Simulation summary

| Crystal | Method | Remark | Calculated forbidden gap width of the dielectric [eV] |
|---|---|---|---|
| amorphous Al0.9Mg0.1O1.45 on 4H-SiC | dielectric-dependent PBE0 | a learned potential made the glass | 7.085 |
| amorphous Nb0.8Sn0.2O1.75N0.44 on 4H-SiC | dielectric-dependent PBE0 | a learned potential made the glass | 3.781 |
| Ba0.6Al0.4O1.2 on a GaN substrate | dielectric-dependent PBE0 | a learned potential made the glass | 5.360 |
| Ba0.9Al0.1O1.05 on a 3C-SiC substrate | dielectric-dependent PBE0 | a learned potential made the glass; this method failed its lab check | 4.111 |
| Si0.8Sc0.2O1.63N0.18 on a WSe2 monolayer substrate | dielectric-dependent PBE0 | a learned potential made the glass; this method failed its lab check | 7.415 |
| In0.6Al0.4O1.5 on a GaN substrate | dielectric-dependent PBE0 | a learned potential made the glass | 3.900 |
| amorphous Nb0.9Hf0.1O2.1N0.23 on InAs | dielectric-dependent PBE0 | a learned potential made the glass; this method failed its lab check | 4.478 |
| BeO0.61N0.26 on a WSe2 monolayer substrate | dielectric-dependent PBE0 | a learned potential made the glass; this method failed its lab check | 6.585 |
| amorphous La0.8Ti0.2O1.6 on 4H-SiC | dielectric-dependent PBE0 | a learned potential made the glass | 5.455 |
| amorphous Er1O0.91N0.39 on monolayer MoSe2 | dielectric-dependent PBE0 | a learned potential made the glass; this method failed its lab check; 4f levels left out | 3.453 |
| Ba2In2O5 on a 4H-SiC substrate | dielectric-dependent PBE0 | a learned potential made the glass | 3.793 |
| Y0.8Al0.2O1.5 on a SiGe substrate | dielectric-dependent PBE0 | a learned potential made the glass; this method failed its lab check | 6.095 |